Calculated properties

Pb/β-Mo2N(001) (single adatom, clean surface) by RPBE (remark: the same calculation in r2SCAN+rVV10 missed its lab check on barriers) → hopping diffusion barrier in the easiest direction 0.731 eV